Calculated properties

Within r²SCAN, La$_4$AgGaO (space group Cmcm) is found to have a plasma frequency of 1.09 eV, a rms Fermi velocity of 2.19 ×10⁵ m/s, a resistivity times mean free path of 100 ×10⁻¹⁶ Ω m², a lowest plasma frequency of 0.97 eV, a highest plasma frequency of 1.23 eV and a resistivity times mean free path along best axis of 86.1 ×10⁻¹⁶ Ω m².

Mg$_5$Ag$_2$Ga$_5$ (space group C2/m) was studied in r²SCAN, where its plasma frequency equals 6.15 eV, its rms Fermi velocity equals 9.57 ×10⁵ m/s, its resistivity times mean free path equals 13.2 ×10⁻¹⁶ Ω m², its lowest plasma frequency equals 5.59 eV, its highest plasma frequency equals 6.69 eV and its resistivity times mean free path along best axis equals 11.4 ×10⁻¹⁶ Ω m².

V$_2$Ru$_3$Rh$_3$ (space group Pmmm) was studied in r²SCAN, where its plasma frequency equals 5.89 eV, its rms Fermi velocity equals 4.37 ×10⁵ m/s, its resistivity times mean free path equals 6.88 ×10⁻¹⁶ Ω m², its lowest plasma frequency equals 5.08 eV, its highest plasma frequency equals 6.37 eV and its resistivity times mean free path along best axis equals 6.05 ×10⁻¹⁶ Ω m².

Cu7P (space group Fm-3m) was studied in r²SCAN, where its plasma frequency equals 5.41 eV, its rms Fermi velocity equals 7.09 ×10⁵ m/s and its resistivity times mean free path equals 12.5 ×10⁻¹⁶ Ω m².

Hf3TiN (space group C2/m) was studied in r²SCAN, where its plasma frequency equals 2.79 eV, its rms Fermi velocity equals 2.33 ×10⁵ m/s, its resistivity times mean free path equals 16.4 ×10⁻¹⁶ Ω m², its lowest plasma frequency equals 2.67 eV, its highest plasma frequency equals 2.97 eV and its resistivity times mean free path along best axis equals 15.5 ×10⁻¹⁶ Ω m².

Within r²SCAN, Pr$_4$Mg$_7$Ge$_6$ (space group C2/m) is found to have a plasma frequency of 2.18 eV, a rms Fermi velocity of 3.16 ×10⁵ m/s, a resistivity times mean free path of 36.1 ×10⁻¹⁶ Ω m², a lowest plasma frequency of 1.68 eV, a highest plasma frequency of 2.60 eV and a resistivity times mean free path along best axis of 25.8 ×10⁻¹⁶ Ω m².

KAg$_3$Br$_6$ (space group Cmmm) was studied in r²SCAN+rVV10, where its plasma frequency equals 1.55 eV, its rms Fermi velocity equals 2.94 ×10⁵ m/s, its resistivity times mean free path equals 65.5 ×10⁻¹⁶ Ω m², its lowest plasma frequency equals 0.87 eV, its highest plasma frequency equals 2.08 eV and its resistivity times mean free path along best axis equals 35.6 ×10⁻¹⁶ Ω m².

Ag$_6$Au (space group R$\bar{3}$m) was studied in r²SCAN, where its plasma frequency equals 8.12 eV, its rms Fermi velocity equals 12.8 ×10⁵ m/s, its resistivity times mean free path equals 9.91 ×10⁻¹⁶ Ω m², its lowest plasma frequency equals 7.95 eV, its highest plasma frequency equals 8.21 eV and its resistivity times mean free path along best axis equals 9.69 ×10⁻¹⁶ Ω m².